Calculated properties

The removal of one surface atom as SiCl2(g) on partially Cl-substituted Si(110):H (one H per top Si atom, 9.6 H nm⁻² exchanged for Cl) (1.25 nm² supercell) was studied in HSE06//r2SCAN+rVV10 (remark: not checked against measurements; an upper bound), where its removal energy at the easiest site found, with any ligands taken from the surface equals 2.72 eV.

Within r2SCAN+rVV10, the removal of one surface atom as GeF4(g) on Si<sub>0.5</sub>Ge<sub>0.5</sub>(100)-(2×1), initially with one Cl on each dimer atom, in which 4.9 Cl per nm² have been swapped for F (1.23 nm² supercell) (remark: not checked against measurements; a rebuilt layer, which a real surface needn't reach; an upper bound; one random arrangement of the alloy) is found to have a removal energy at the easiest site found, with any ligands taken from the surface of 6.38 eV.